Simulation summary

Q: What does PBEsol on r²SCAN+rVV10 geometries give for a shorted capacitor of wurtzite Al0.67Sc0.33N (0001) between Mo(110) electrodes (8 cation planes thick, ordered alloy with zigzag chains of the rarer cation, bcc Mo strained to fit the film, abrupt single-domain model, with Al in place of all the outermost cations at its top interface, at the top electrode) (remark: the same calculation in r2SCAN+rVV10 missed its lab check; includes any change in the interface's bonding)?
A: The change in the electron barrier on polarization switching (pointing away from the electrode minus toward it) is -0.35 eV.

Q: What does DFT-r2SCAN give for an O atom (bonded to 2 Ga and 2 Zn; 2.78 Å from the defect) at an O vacancy with one H 2.9 Å away (charge -1; as H on metal; the missing O was bonded to 3 Ga; the metals nearest to the vacant site are Ga at 1.6 Å, Ga at 1.6 Å, Ga at 2.1 Å, Ga at 3.4 Å and Ga at 3.4 Å) in amorphous oxide of Ga and Zn in the atomic ratio 5:1 (remark: such values missed their lab check; a learned potential made the glass; metals trap two of the electrons)?
A: The quadrupole coupling C_Q of ¹⁷O is -1.71 MHz and the field-gradient asymmetry η is 0.72.